Within r²SCAN, monoclinic SnHf2O6 in No. 14 is found to have a modulus of rigidity of 88 GPa and an elastic modulus of 230 GPa.
Within r²SCAN, orthorhombic BeCrNdB3 in No. 65 is found to have a modulus of rigidity of 139 GPa and an elastic modulus of 318 GPa.
Within r²SCAN, HoCoSi in Pnma is found to have a modulus of rigidity of 64 GPa and an elastic modulus of 158 GPa.
Within r²SCAN+rVV10, monoclinic Ti2Zr2LaBa3N8 in No. 12 is found to have a modulus of rigidity of 43 GPa and an elastic modulus of 115 GPa.
tetragonal Ti4LiN4 in No. 87 was studied in r²SCAN, where its modulus of rigidity equals 134 GPa and its elastic modulus equals 325 GPa.
rhombohedral Ir2Fe6ThBaSb24 in No. 148 was studied in r²SCAN, where its modulus of rigidity equals 71 GPa and its elastic modulus equals 172 GPa.
monoclinic MgGeSe3 in No. 6 was studied in r²SCAN, where its modulus of rigidity equals 18 GPa and its elastic modulus equals 43 GPa.
monoclinic CoCrB8 in No. 10 was studied in r²SCAN, where its modulus of rigidity equals 218 GPa and its elastic modulus equals 513 GPa.
ZnGa2Te2Se2 in C2 was studied in r²SCAN+rVV10, where its modulus of rigidity equals 25 GPa and its elastic modulus equals 62 GPa.
Mg2HfN2 in P-3m1 was studied in r²SCAN+rVV10, where its modulus of rigidity equals 71 GPa and its elastic modulus equals 179 GPa.
trigonal AlMg2BiTe2 in No. 156 was studied in r²SCAN+rVV10, where its modulus of rigidity equals 16 GPa and its elastic modulus equals 43 GPa.
Within r²SCAN, orthorhombic Zn2GeS2 in No. 44 is found to have a modulus of rigidity of 38 GPa and an elastic modulus of 99 GPa.
trigonal Sc2SbI2 in No. 164 was studied in r²SCAN, where its modulus of rigidity equals 12 GPa and its elastic modulus equals 30 GPa.
Within r²SCAN+U, tetragonal Mo2In2O7 in No. 82 is found to have a modulus of rigidity of 61 GPa and an elastic modulus of 160 GPa.
YNi2CuBe2 in Cmmm was studied in GGA-PBEsol, where its modulus of rigidity equals 74 GPa and its elastic modulus equals 189 GPa.
Within r²SCAN, tetragonal NiBe2SiSe4 in No. 82 is found to have a modulus of rigidity of 45 GPa and an elastic modulus of 113 GPa.
triclinic TaHg3Bi2F12 in No. 2 was studied in r²SCAN+rVV10, where its modulus of rigidity equals 10 GPa and its elastic modulus equals 26 GPa.
AgAuGa2Te4 in Pc was studied in r²SCAN+rVV10, where its modulus of rigidity equals 19 GPa and its elastic modulus equals 51 GPa.
K4Pt in R-3m was studied in r²SCAN+rVV10, where its modulus of rigidity equals 3 GPa and its elastic modulus equals 8 GPa.
Within r²SCAN, trigonal GaInHf2Sc2N2 in No. 156 is found to have a modulus of rigidity of 97 GPa and an elastic modulus of 234 GPa.
Measurements on WB (β, orthorhombic Bf CrB-type, Cmcm) find a Young's modulus of 608 GPa. orthorhombic WB in No. 63 was studied in GGA-PBEsol, where its modulus of rigidity equals 166 GPa and its elastic modulus equals 431 GPa.
cubic CoFeMnSi in No. 216 was studied in r²SCAN, where its modulus of rigidity equals 133 GPa and its elastic modulus equals 335 GPa.
Within r²SCAN+rVV10, tetragonal SnPdRb2Te4 in No. 140 is found to have a modulus of rigidity of 12 GPa and an elastic modulus of 29 GPa.
rhombohedral AuOCl in No. 148 was studied in r²SCAN, where its modulus of rigidity equals 19 GPa and its elastic modulus equals 51 GPa.